Simulation summary

r2SCAN+rVV10 gives the reaction Si-O + H2 → Si-H + H-O of one molecule with one Si-O bond in Zn2SiO4 glass (at one 1.6 Å bond picked as typical, with the attacked Si bonded to 4 O, and the leaving O to 1 Si and 2 Zn at angles of 96° and 149° to the bond, at the transition state) (remark: a learned potential made the glass; other bonds change too; reducing the cations instead may be far more favourable; the attacked bond doesn't fully break) an imaginary wavenumber ν̃‡ with the spectator glass atoms fixed of 1181 1/cm, a Si–O distance (attacked atom to leaving atom) of 1.68 angstrom, a Si–H distance (attacked atom to the molecule's attacking atom) of 1.83 angstrom, a H···H distance (attacking atom of the molecule to transferred atom) of 1.08 angstrom and an interatomic distance between the departing O and the migrating H of 1.17 angstrom.
r2SCAN+rVV10 predicts that the reaction As-As + HCl → As-Cl + H-As of one molecule with one As-As bond in As2Se3 glass (at one 2.48 Å bond picked as typical, with the attacked As bonded to 2 Se and 1 As, and the leaving As to 2 Se and 1 As at angles of 97° and 102° to the bond, at the transition state) (remark: a learned potential made the glass; the attacked bond doesn't fully break) has an imaginary wavenumber ν̃‡ with the spectator glass atoms fixed of 843 1/cm, an attacked arsenic to leaving arsenic distance of 2.98 angstrom, an interatomic distance from the attacked As center to the Cl of the reacting molecule of 2.99 angstrom, a separation between the incoming molecule's Cl and the transferred H of 1.88 angstrom and an interatomic distance between the departing As and the migrating H of 1.87 angstrom.
r2SCAN+rVV10 predicts that the reaction Si-C + HBr → Si-Br + H-C of one molecule with one Si-C bond in a-SiOCN (11 at.% H, Si40O40N18C10H14 supercell) (at one 2.03 Å bond picked for a low transition state, with the attacked Si bonded to 1 O, 1 N and 2 C, and the leaving C to 4 Si at angles of 99°, 115° and 116° to the bond, at the transition state) (remark: the glass is a bond-switching model; the highest of 2 saddles) has an imaginary wavenumber ν̃‡ with the spectator glass atoms fixed of 983 1/cm, a Si–C distance (attacked atom to leaving atom) of 2.24 angstrom, an interatomic distance from the attacked Si center to the Br of the reacting molecule of 3.29 angstrom, a separation between the incoming molecule's Br and the transferred H of 1.86 angstrom and an interatomic distance between the departing C and the migrating H of 1.43 angstrom.
r2SCAN+rVV10 predicts that the reaction La-O + H2 → La-H + H-O of one molecule with one La-O bond in amorphous La2Si2O7 (at one 2.53 Å bond picked as typical, with the attacked La bonded to 8 O, and the leaving O to 4 La at angles of 93°, 103° and 111° to the bond, at the transition state) (remark: a learned potential made the glass; other bonds change too) has an imaginary wavenumber ν̃‡ with the spectator glass atoms fixed of 315 1/cm, a La–O distance (attacked atom to leaving atom) of 2.66 angstrom, a La–H distance (attacked atom to the molecule's attacking atom) of 2.24 angstrom, a H···H distance (attacking atom of the molecule to transferred atom) of 2.23 angstrom and an interatomic distance between the departing O and the migrating H of 0.98 angstrom.
r2SCAN+rVV10 predicts that the reaction Si-H + H2 → Si-H + H2 of one molecule with one Si-H bond in a-SiCN:H with 21 at.% H (modeled as Si46N32C26H28) (at one 1.47 Å bond picked for a low transition state, with the attacked Si bonded to 1 H, 2 N and 1 C, and the leaving H to 1 Si, at the transition state) (remark: the glass is a bond-switching model; the highest of 2 saddles; the H passes by way of another atom) has an imaginary wavenumber ν̃‡ with the spectator glass atoms fixed of 1045 1/cm, a Si–H distance (attacked atom to leaving atom) of 1.92 angstrom, a Si–H distance (attacked atom to the molecule's attacking atom) of 1.49 angstrom, a H···H distance (attacking atom of the molecule to transferred atom) of 1.80 angstrom and a distance between the leaving H and the transferred H of 1.01 angstrom.
r2SCAN+rVV10 gives the reaction Ge-Ge + H2O → Ge-OH + H-Ge of one molecule with one Ge-Ge bond in amorphous GeSe (at one 2.5 Å bond picked as typical, with the attacked Ge bonded to 2 Se and 2 Ge, and the leaving Ge to 2 Se and 2 Ge at angles of 92°, 99° and 144° to the bond, at the transition state) (remark: a learned potential made the glass) an imaginary wavenumber ν̃‡ with the spectator glass atoms fixed of 910 1/cm, an attacked germanium to leaving germanium distance of 3.60 angstrom, an interatomic distance from the attacked Ge center to the O of the reacting molecule of 1.87 angstrom, a separation between the incoming molecule's O and the transferred H of 1.35 angstrom and an interatomic distance between the departing Ge and the migrating H of 1.65 angstrom.
r2SCAN+rVV10 gives the reaction Ta-O + HBr → Ta-Br + H-O of one molecule with one Ta-O bond in amorphous Ta2O5 (at one 2.01 Å bond picked for a low transition state, with the attacked Ta bonded to 5 O, and the leaving O to 3 Ta at angles of 100° and 141° to the bond, at the transition state) (remark: a learned potential made the glass; the attacked bond doesn't fully break) an imaginary wavenumber ν̃‡ with the spectator glass atoms fixed of 120 1/cm, a Ta–O distance (attacked atom to leaving atom) of 2.11 angstrom, an interatomic distance from the attacked Ta center to the Br of the reacting molecule of 3.03 angstrom, a separation between the incoming molecule's Br and the transferred H of 1.52 angstrom and an interatomic distance between the departing O and the migrating H of 1.38 angstrom.
r2SCAN+rVV10 gives the reaction Si-C + HCl → Si-Cl + H-C of one molecule with one Si-C bond in a-SiOC (9 at.% C, H-free, Si42C10O64 supercell) (at one 1.89 Å bond picked as typical, with the attacked Si bonded to 2 O and 2 C, and the leaving C to 4 Si at angles of 82°, 112° and 120° to the bond, at the transition state) (remark: the glass is a bond-switching model) an imaginary wavenumber ν̃‡ with the spectator glass atoms fixed of 1041 1/cm, a Si–C distance (attacked atom to leaving atom) of 2.12 angstrom, an interatomic distance from the attacked Si center to the Cl of the reacting molecule of 2.70 angstrom, a separation between the incoming molecule's Cl and the transferred H of 1.75 angstrom and an interatomic distance between the departing C and the migrating H of 1.39 angstrom.
r2SCAN+rVV10 gives the reaction Si-O + H2S → Si-SH + H-O of one molecule with one Si-O bond in Si32C16O48H32 supercell representing OSG (SiCOH) with one CH2 bridge per three oxygen bridges (at one 1.62 Å bond picked as typical, with the attacked Si bonded to 3 O and 1 C, and the leaving O to 2 Si at an angle of 133° to the bond, at the transition state) (remark: the glass is a bond-switching model; the attacked bond doesn't fully break) an imaginary wavenumber ν̃‡ with the spectator glass atoms fixed of 180 1/cm, a Si–O distance (attacked atom to leaving atom) of 1.91 angstrom, an interatomic distance from the attacked Si center to the S of the reacting molecule of 2.48 angstrom, a separation between the incoming molecule's S and the transferred H of 2.42 angstrom and an interatomic distance between the departing O and the migrating H of 0.98 angstrom.
r2SCAN+rVV10 gives the reaction Hf-O + H2S → Hf-SH + H-O of one molecule with one Hf-O bond in amorphous HfO2 (at one 2.12 Å bond picked for a low transition state, with the attacked Hf bonded to 7 O, and the leaving O to 3 Hf at angles of 103° and 141° to the bond, at the transition state) (remark: a learned potential made the glass; other bonds change too; the attacked bond doesn't fully break; a higher saddle may lie on the way) an imaginary wavenumber ν̃‡ with the spectator glass atoms fixed of 342 1/cm, a Hf–O distance (attacked atom to leaving atom) of 2.30 angstrom, an interatomic distance from the attacked Hf center to the S of the reacting molecule of 2.82 angstrom, a separation between the incoming molecule's S and the transferred H of 1.58 angstrom and an interatomic distance between the departing O and the migrating H of 1.25 angstrom.
r2SCAN+rVV10 gives the reaction Ge-Se + HBr → Ge-Br + H-Se of one molecule with one Ge-Se bond in GeSe2 glass (at one 2.36 Å bond picked as typical, with the attacked Ge bonded to 4 Se, and the leaving Se to 2 Ge at an angle of 102° to the bond, at the transition state) (remark: a learned potential made the glass) an imaginary wavenumber ν̃‡ with the spectator glass atoms fixed of 168 1/cm, a Ge–Se distance (attacked atom to leaving atom) of 2.55 angstrom, an interatomic distance from the attacked Ge center to the Br of the reacting molecule of 2.91 angstrom, a separation between the incoming molecule's Br and the transferred H of 1.99 angstrom and an interatomic distance between the departing Se and the migrating H of 1.57 angstrom.
r2SCAN+rVV10 predicts that the reaction Al-O + H2 → Al-H + H-O of one molecule with one Al-O bond in LaAlO3 glass (at one 1.76 Å bond picked as typical, with the attacked Al bonded to 4 O, and the leaving O to 2 Al and 1 La at angles of 113° and 125° to the bond, at the transition state) (remark: a learned potential made the glass; other bonds change too; the attacked bond doesn't fully break) has an imaginary wavenumber ν̃‡ with the spectator glass atoms fixed of 680 1/cm, an Al–O distance (attacked atom to leaving atom) of 1.85 angstrom, an Al–H distance (attacked atom to the molecule's attacking atom) of 2.17 angstrom, a H···H distance (attacking atom of the molecule to transferred atom) of 1.20 angstrom and an interatomic distance between the departing O and the migrating H of 1.10 angstrom.
r2SCAN+rVV10 predicts that the reaction Ga-O + H2S → Ga-SH + H-O of one molecule with one Ga-O bond in Ga2O3 glass (at one 2.01 Å bond picked as typical, with the attacked Ga bonded to 6 O, and the leaving O to 3 Ga at angles of 107° and 131° to the bond, at the transition state) (remark: a learned potential made the glass; other bonds change too) has an imaginary wavenumber ν̃‡ with the spectator glass atoms fixed of 411 1/cm, a Ga–O distance (attacked atom to leaving atom) of 3.71 angstrom, an interatomic distance from the attacked Ga center to the S of the reacting molecule of 2.58 angstrom, a separation between the incoming molecule's S and the transferred H of 1.38 angstrom and an interatomic distance between the departing O and the migrating H of 1.66 angstrom.
r2SCAN+rVV10 gives the reaction Zn-O + H2O → Zn-OH + H-O of one molecule with one Zn-O bond in ZnSnO3 glass (at one 2.06 Å bond picked as typical, with the attacked Zn bonded to 4 O, and the leaving O to 3 Zn and 1 Sn at angles of 86°, 109° and 118° to the bond, at the transition state) (remark: a learned potential made the glass; other bonds change too) an imaginary wavenumber ν̃‡ with the spectator glass atoms fixed of 112 1/cm, a Zn–O distance (attacked atom to leaving atom) of 2.71 angstrom, an interatomic distance from the attacked Zn center to the O of the reacting molecule of 2.79 angstrom, a separation between the incoming molecule's O and the transferred H of 0.98 angstrom and an interatomic distance between the departing O and the migrating H of 1.98 angstrom.
r2SCAN+rVV10 predicts that the reaction Si-CH3 + H2S → Si-SH + CH4 of one molecule with one Si-CH3 bond in hydrogenated a-SiC containing 42 atom % H (Si40C44H60 supercell) (at one 1.86 Å bond picked as typical, with the attacked Si bonded to 4 C, and the leaving C to 3 H and 1 Si at angles of 107°, 113° and 114° to the bond, at the transition state) (remark: the glass is a bond-switching model; the highest of 2 saddles) has an imaginary wavenumber ν̃‡ with the spectator glass atoms fixed of 101 1/cm, a Si–C distance (attacked atom to leaving atom) of 3.13 angstrom, an interatomic distance from the attacked Si center to the S of the reacting molecule of 3.67 angstrom, a separation between the incoming molecule's S and the transferred H of 2.58 angstrom and an interatomic distance between the departing C and the migrating H of 1.09 angstrom.